| Compound | Symmetry | Method | Remark | Result |
|---|---|---|---|---|
| Fm-3m MgO(100) on I41/a ZrGeO4(112), fit 2 | - | r2SCAN+rVV10 with HSE06 band edges | - | VBM of MgO relative to ZrGeO₄ 0.988 eV; CBM of MgO relative to ZrGeO₄ 1.86 eV |
| P63/mmc V2GaC(0001) on Pna21 MgSiN2(010) | - | r2SCAN+rVV10 with HSE06 band edges | this method failed a lab check: a barrier's change between two metals on one substrate | n-type Schottky barrier height 2.47 eV; p-type Schottky barrier height 3.12 eV |
| Y₃Si₅/Si (110) contact | - | r2SCAN with HSE06 band edges | this method failed a lab check: a barrier's change on adding atoms | n-type Schottky barrier height 0.417 eV; p-type Schottky barrier height 0.702 eV |
| BCo₂Re₃Ta₃ | P6̄2m | DFT (r2SCAN) | - | modulus of elasticity in shear 116 GPa; Young's modulus E 305 GPa |
| I4/mmm In(110) on P43212 Y2Ge2O7(001) | - | r2SCAN+rVV10 | - | shortest interfacial contact distance 2.21 Å |
| LiBr (100) deposited on hexagonal CdSe (101̄0) | - | r2SCAN+rVV10 with HSE06 band edges | - | VBM of LiBr relative to CdSe -1.33 eV; CBM of LiBr relative to CdSe 3.35 eV |
| B₂Co₃Fe₂ | I4₁/amd | DFT (r2SCAN) | the magnetic order is undecided | largest site-resolved magnetic moment 2.97 Bohr magnetons; net magnetization 1.80 T; absolute value of the spin polarization at E_F 62 %; lowest energy among non-FM spin configurations, referenced to FM 0.0 meV per magnetic atom |
| Fm-3m NaBr(110) on F-43m TiNiSn(110), fit 2 | - | r2SCAN+rVV10 with HSE06 band edges | - | VBM of NaBr relative to TiNiSn -3.94 eV; CBM of NaBr relative to TiNiSn 0.803 eV |